DFT results

[r2SCAN] Na₂LaO₆I in R-3, #148: lowest zone-centre optic mode frequency (negative when imaginary) = 112.6 cm⁻¹, ε_∞ (isotropic average) = 3.392, orientationally averaged refractive index in the long-wavelength limit = 1.842, optical anisotropy Δn (n_e − n_o) = -0.006